Computed values

Mg2Ge2P3As [Amm2] (P1 chemical order, 50% hetero-pairs) was studied in SOGGA, where its electronic density of states near the Fermi level (within about 0.4 eV) equals 0.215 states/eV per atom.

SrMg2Ir4Si4 [I-42m] (under 2.5 GPa) was studied in MS0, where its V/N equals 17.5 A^3/atom.

PbHgTe2 [C2/m] (-0.8% biaxial strain parallel to (010)) was studied in r²SCAN, where its V/N equals 31.5 A^3/atom.

TiGe3 [Cmcm] (on the lattice of ScGe3) was studied in HSE, where its theoretical energy band gap equals 0.00 eV.

Within HSE, InGa5P2As4 [Pm] (+2.4% biaxial (001) strain at constant perpendicular cell length) is found to have a theoretical energy band gap of 0.97 eV.

MgAuSb [F-43m] (-1% biaxial strain in the (001) plane) was studied in HSEsol, where its theoretical energy band gap equals 0.00 eV.

Within LDA, hexagonal La2O2S (+1.5% biaxial strain parallel to (0001)) is found to have a lowest optical-branch frequency at the BZ center (negative for an imaginary mode) of 109.4 cm⁻¹.

Within HSE, CsRbPdGe2 [P-6m2] is found to have a theoretical energy band gap of 0.85 eV.

Within optPBE-vdW, CaCoNiGe2 [I-4m2] is found to have a magnetic moment of 0.17 μ_B/atom.

Within rVV10, ZnNi2Br6 [P-31m] (with the lattice vectors of CdNi2Br6) is found to have a Voigt–Reuss–Hill shear modulus of 10.75 GPa, a Hill-averaged Young's modulus of 27.22 GPa, a single-crystal elastic constant C11 of 61.79 GPa, a single-crystal elastic constant C12 of 20.22 GPa, a single-crystal elastic constant C13 of 6.40 GPa and a single-crystal elastic constant C33 of 18.91 GPa.

LaIr3Ni2 [P6/mmm] was studied in LDA+SOC, where its electronic density of states near the Fermi level (within about 0.2 eV) equals 0.929 states/eV per atom.

Within HSE, Zr6GaP2 [P-62m] (remark: doubtful: the average over energy may be far from the value at the Fermi level itself, and can even change the other way) is found to have an electronic density of states near the Fermi level (within about 0.2 eV) of 0.215 states/eV per atom.

BeCd3S4 [P-43m] was studied in r²SCAN, where its lattice parameter a equals 5.620 angstrom, its theoretical density equals 4.438 g/cm3 and its mean nearest-neighbour (NN) spacing equals 2.300 angstrom.

Within LAK, Na2BrI [R-3m] is found to have a theoretical energy band gap of 4.10 eV.

Ba2AcLaO4I2 [Pm] (Amm2 chemical order, 76% hetero-pairs) was studied in r²SCAN, where its E − E(Amm2 order, 53% unlike pairs) equals -9.962 meV atom⁻¹.

Within GGA-PBEsol, YbFe2Ge2 [I4/mmm] (magnetic ordering: ferromagnetic) is found to have an electronic density of states near the Fermi level (within about 0.4 eV) of 2.748 states/eV per atom, a spin polarization near E_F of -20.02 % and a largest atomic spin magnetic moment of 1.157 Bohr magnetons.